DFT results

At the r2SCAN, of the electrons alone, at long wavelengths level, monoclinic Mg(HCO2)2 (P2_1/c, no. 14) shows a refractive index n of 1.540 and a n_max − n_min of 0.150.